First-principles data

1. monoclinic InGa$_{2}$As$_{3}$ (space group Cc, No. 9), (101)-oriented surface, outermost layer As, subsurface InGa$_{2}$As, from the bulk band edges: HSE ionization energy 5.2 eV
2. triclinic Rb$_{2}$In$_{2}$(Te$_{4}$O$_{10}$)(TeO$_{3}$)$_{2}$ (space group P-1, No. 2), Ba substituting for Rb (Ba$_\text{Rb}$): r2SCAN with HSE06 band edges N$_{unpaired}$ (q = +1) 0.00, N$_{unpaired}$ (q = 0) 1, N$_{unpaired}$ (q = -1) 0.00